Task: estimate the LDA result for the neutral point defect As_In (next to 4 N) in In3N2As [#186] (36-atom supercell, referenced to the pure elements) (remark: doubtful: it includes the strain energy of another functional's geometry).
Answer: formation energy E_f 2.15 eV

Q: What does optB88-vdW give for the neutral point defect Ta_i in TaPtSe4 [#164] (24-atom supercell, referenced to the pure elements) (remark: doubtful: it includes the strain energy of another functional's geometry)?
A: The formation energy E_f is 0.61 eV.

Q: What does PBEsol give for the (100) facet of TaWO4 [#65] (14.0 Å slab)?
A: The average nearest-neighbour interatomic distance is 1.973 Å, the slab thickness between the outermost nuclei is 13.58 Å and the closest atom–atom distance is 1.863 Å.

Task: estimate the LDA result for MoSeTe [Pm].
Answer: electronic density of states near the Fermi level (within about 0.4 eV) 0.329 states/eV per atom

Q: What does PBEsol give for a nanosheet of ZrTaSnSe4S2?
A: The electronic density of states near the Fermi level (within about 0.4 eV) is 0.275 states/eV per atom.

Task: estimate the PET-MAD-S 1.6 (machine-learned potential) result for HfNb2VC4 [#160].
Answer: formation enthalpy -0.76 eV/atom

Task: estimate the WC result for the (010) surface of Ta2O5 [Cmmm] (13.0 Å film) (remark: doubtful: it includes the strain energy of another functional's geometry).
Answer: surface energy γ 0.73 J m⁻²

Task: estimate the PBEsol result for the (001) facet of orthorhombic PtSi [#62] (12.0 Å slab).
Answer: electronic density of states near the Fermi level (within about 0.2 eV) 0.303 states/eV per atom

Q: What does bond-order (force field) give for ordered CdSe0.2Te0.8 [#160]?
A: The volume per atom is 32.7 Å³/atom.

Experimentally, SiO2 (phase not stated) has a mean surface energy of 0.287 J/m².
Q: What does WC give for the (001) facet of moganite (SiO2) (10.3 Å slab) (remark: doubtful: it includes the strain energy of another functional's geometry)?
A: The surface energy γ is 2.30 J m⁻².

Q: What does rSCAN give for a (010) surface slab of ZrSi (thickness ≈ 8 Å)?
A: The electronic density of states near the Fermi level (within about 0.2 eV) is 0.427 states/eV per atom.

Q: What does LDA give for the (110) facet of Ir (4.1 Å slab) (remark: doubtful: it includes the strain energy of another functional's geometry)?
A: The surface energy γ is 3.50 J m⁻².

Task: estimate the PBE result for the neutral point defect Vac_Hf (next to 4 C and 2 N) in Hf2CN [#123] (cell size N_atoms = 32).
Answer: electronic density of states near the Fermi level (within about 0.4 eV) 0.209 states/eV per atom

Task: estimate the PBE result for the (110) facet of ordered CuIn0.5Al1.5 [#42] (6.5 Å slab) (remark: doubtful: it includes the strain energy of another functional's geometry).
Answer: surface energy γ 0.96 J m⁻²

Task: estimate the LDA result for the (11-20) facet of NbWCN [#156] (8.7 Å slab).
Answer: electronic density of states near the Fermi level (within about 0.2 eV) 0.518 states/eV per atom

Experiment gives ZnO (P63mc) an electron affinity of 4.35 eV (approximate).
Q: What does PBE give for the (110) facet of B3 ZnO (6.5 Å slab)?
A: The electron affinity χ is 4.60 eV.

Task: estimate the PBEsol result for Bi4Se3SI4 [#6] (remark: doubtful: the cell and its end members may not have kept one structure).
Answer: formation energy referenced to the Pnma phases of BiSI and BiSeI 1.532 meV per atom

Task: estimate the RPBE result for Cd3SSe2 [P-3m1] (remark: doubtful: it includes the strain energy of another functional's geometry).
Answer: formation enthalpy -0.46 eV/atom

Q: What does PBEsol give for the neutral point defect Vac_La in LaH2F [#191] (cell size N_atoms = 32) (remark: doubtful: the moment doesn't fit the electron count, so bands are partly filled on this k-mesh)?
A: The net spin magnetisation per cell is 0.601 μB and the maximum atom-resolved spin moment is 0.043 μB.

Q: What does vdW-DF-C09 give for the (0001) facet of Mn3Sn [#194] (4.2 Å slab) (remark: doubtful: it includes the strain energy of another functional's geometry)?
A: The surface energy γ is 2.14 J m⁻².

Task: estimate the SevenNet-l3i5 (machine-learned potential) result for a neutral Ge-on-Si antisite (next to 3 Ge and 1 Sn) in SnGeSi [P3m1] (24-atom cell, from the pure elements).
Answer: formation energy E_f -0.33 eV

Q: What does LDA give for the neutral point defect Nb_W (site 1 of 3) in NbW3Se8 [#25] (cell size N_atoms = 24)?
A: The electronic density of states near the Fermi level (within about 0.4 eV) is 0.362 states/eV per atom.

Task: estimate the LDA result for the (11-20) surface of δ-AuSn [P63/mmc] (8.6 Å film).
Answer: electronic density of states near the Fermi level (within about 0.2 eV) 0.423 states/eV per atom

Q: What does HSE06 give for dolomite-type BaB2TiO6 [R-3]?
A: The calculated widest band gap in the vicinity of the Fermi level is 4.172 eV and the calculated E_gap (HOMO-LUMO) is 4.172 eV.

Task: estimate the PBEsol result for As substituting for Te (5-fold site) in LaOBiTe2 [Cmme] (1 in 12) (remark: doubtful).
Answer: net spin magnetisation per cell 0.252 μB and maximum atom-resolved spin moment 0.078 μB

Task: estimate the r²SCAN result for orthorhombic AgAlO2.
Answer: formation enthalpy -2.15 eV/atom

Task: estimate the PET-OMat-S (machine-learned potential) result for the neutral point defect Ti_Ni in NiTi2 [#225] (Ni-rich case, periodic cell with 24 atoms).
Answer: formation energy E_f 2.64 eV

Q: What does r²SCAN give for TiW2SnS8 [#12]?
A: The formation enthalpy is -0.76 eV/atom.

Q: What does PBE+D3(BJ) give for HfSnSe4 [C2/m]?
A: The volume per atom is 25.2 Å³/atom.

Q: What does r2SCAN+D3(BJ) give for the (010) facet of M'-type YTaO4 (5.5 Å slab)?
A: The electron affinity χ is 2.66 eV.

Task: estimate the LDA (VWN) result for F substituting for O (next to 1 Sc and 2 Ta) in ScTaO4 [I-4m2] (25% F) (remark: doubtful: the cells may be in different spin or electronic states, so their differences needn't come from the stated change).
Answer: calculated widest band gap in the vicinity of the Fermi level 3.271 eV

Q: What does HSE06 give for K2CuAs [#63]?
A: The calculated Eg (direct) is 1.878 eV.